DFT results

hybrid DFT (HSE06) predicts that Si on Hf's site next to interstitial N in monoclinic HfO2 (space group P21/c) (charge +2, spin 1/2, about C1 symmetry, nucleus: O with 3 Hf at 2.05 to 2.13 Å, 2.51 Å from the atom with the most spin) has a ¹⁷O A$_{iso}$ of -5.05 MHz, an A$_{dip}$(¹⁷O) (A∥ = A$_{iso}$ + 2A_dip) of -2.09 MHz, a net spin within the atom's Voronoi cell of 0.012 electrons, a l = 0 projected spin population in the atom's PAW sphere of 0.001 electrons and a l = 1 component of the spin population in the atom's PAW sphere of 0.008 electrons. PBEsol on HSE06 geometries gives Sc on Mg's site next to Ti on Mg's site in MgO (space group Fm-3m) (charge 0, spin 3/2, about C2v symmetry, nucleus: O with 5 Mg at 2.03 to 2.11 Å and 1 Ti at 2.21 Å, 2.21 Å from the atom with the most spin, mean of 2 alike) a ¹⁷O A$_{iso}$ of 0.50 MHz, an A$_{dip}$(¹⁷O) (A∥ = A$_{iso}$ + 2A_dip) of 1.17 MHz, a ¹⁷O C$_Q$ of -0.40 MHz and a net spin within the atom's Voronoi cell of 0.060 electrons.